{"compound": "AlLiRb2H6", "space_group": "No. 225", "method": "r²SCAN", "formation energy from the elements [eV atom⁻¹]": -0.34}
{"compound": "Pd5Ni5Nb2", "space_group": "No. 47", "method": "PET-OMat-S (machine-learned potential)", "formation energy from the elements [eV atom⁻¹]": -0.22}
{"compound": "Pd6NiBi", "space_group": "P4/mmm", "system": "+2% uniaxial strain along [001]", "method": "PET-OMat-S (machine-learned potential)", "average volume per atom [Å3/atom]": 16.0}
{"compound": "LuMn2Al5", "space_group": "I4/mmm", "method": "PET-OMat-S (machine-learned potential)", "average volume per atom [Å3/atom]": 15.9}
{"compound": "ordered GaAs0.375Sb0.625", "space_group": "No. 156", "system": "applied [11-20]–[1-100] shear of +1.5%", "method": "GGA-PBEsol", "strain energy Es [meV/atom]": 0.642, "tangential stress [GPa]": 0.522}
{"compound": "barium molybdate", "space_group": "No. 88", "system": "at p = 16 GPa", "method": "GGA-PBEsol", "hole effective mass mh* harmonically averaged over directions [m₀]": 2.531}
{"compound": "Al3Cu3Ir", "space_group": "No. 160", "method": "DFT-LDA", "average volume per atom [Å3/atom]": 13.0}
{"compound": "Co3Fe", "space_group": "No. 59", "method": "GGA-PBEsol", "remark": "doubtful: the run may have ended in a false, metastable or unconverged electronic or spin state", "average volume per atom [Å3/atom]": 10.3}
{"compound": "Y2HfIr3", "space_group": "P4/mmm", "method": "HSE", "remark": "doubtful: it includes the strain energy of another functional's geometry", "formation energy from the elements [eV atom⁻¹]": -1.04}
{"compound": "InGaAl8As4P6", "space_group": "Pm", "method": "r²SCAN", "average volume per atom [Å3/atom]": 21.9}
{"compound": "Pt5MgP", "space_group": "No. 123", "method": "HSE", "N(E) within ~0.2 eV of EF [states/eV per atom]": 0.286}
{"compound": "Al3NiTi2", "space_group": "No. 65", "method": "r²SCAN", "N(E) within ~0.2 eV of EF [states/eV per atom]": 0.691}
{"compound": "MgAg2SnSe4", "space_group": "I-4", "method": "r²SCAN", "unit cell dimension a [Å]": 6.106, "cell parameter along the c axis [Å]": 11.76, "ρ [g/cc]": 5.109, "mean nearest-neighbor separation [Å]": 2.584}
{"compound": "Ag2SrGeS2Se2", "space_group": "No. 1", "system": "ordering with P1 symmetry, 50% of pairs unlike", "method": "r²SCAN", "total-energy difference E − E(ordered C2) [meV/atom]": 0.504}
{"compound": "Co2Fe3Mn2", "space_group": "No. 8", "method": "GGA-PBEsol", "formation energy from the elements [eV atom⁻¹]": 0.10}
{"compound": "MoPtO4", "space_group": "No. 13", "method": "DFT-LDA", "remark": "doubtful: it includes the strain energy of another functional's geometry", "formation energy from the elements [eV atom⁻¹]": -1.55}
{"compound": "ordered In0.5Ga0.25Al0.25N", "space_group": "No. 38", "method": "B3PW91", "calculated energy band gap [eV]": 2.19}
{"compound": "Ca4Pd3PtZn2", "space_group": "C2", "method": "SG4", "formation energy from the elements [eV atom⁻¹]": -0.65}
{"compound": "CuLu3O6", "space_group": "No. 2", "method": "MACE-MPA-0 (machine-learned potential)", "formation energy from the elements [eV atom⁻¹]": -3.03}
{"compound": "C10H10F6ClN2P", "space_group": "No. 12", "system": "applied [100]–[010] shear of +1.5%", "method": "rVV10", "remark": "doubtful: the differences between the cells may be largely numerical noise or rounding", "calculated minimum direct energy gap [eV]": 4.227}
{"compound": "W4TiSi3C8", "space_group": "No. 156", "method": "HSE", "N(E) within ~0.4 eV of EF [states/eV per atom]": 0.312}
{"compound": "In2Co", "space_group": "No. 225", "system": "constrained to the PdIn2 lattice", "method": "r²SCAN", "N(E) within ~0.2 eV of EF [states/eV per atom]": 0.527, "average band velocity magnitude at EF [10⁵ m/s]": 7.075, "spin polarization ratio near the Fermi energy [%]": -34.16, "maximum atom-resolved spin moment [Bohr magnetons]": 1.841}
{"compound": "Mn4NiC2As", "space_group": "P-6m2", "method": "r²SCAN", "N(E) within ~0.2 eV of EF [states/eV per atom]": 0.549, "spin polarization ratio near the Fermi energy [%]": -35.22, "maximum atom-resolved spin moment [Bohr magnetons]": 2.896}
{"compound": "PbIrBa", "space_group": "No. 129", "method": "PET-MAD-S 1.6 (machine-learned potential)", "second-order elastic constant C44 [GPa]": 13.99, "Poisson's ratio (Voigt–Reuss–Hill average)": 0.313, "aggregate compressional wave velocity VP [km/s]": 2.201, "shear sound speed (polycrystalline) [km/s]": 1.148, "θD from elastic constants [K]": 123.2}